Calculated properties

Q: What does DFT (LDA) give for PbCd2Se2Te (space group P3m1, no. 156)?
A: The N(E) within ~0.2 eV of EF is 0.102 states/eV per atom.

Task: estimate the DFT (LDA) result for rutile WO2 (space group P42/mnm, no. 136).
Answer: N(E) within ~0.2 eV of EF 0.258 states/eV per atom, isotropic shear modulus μ (Hill approximation) 159.6 GPa, Young's modulus (Voigt–Reuss–Hill average) 413.6 GPa, elastic stiffness c11 481.6 GPa, elastic stiffness c12 382.4 GPa and elastic stiffness c13 187.9 GPa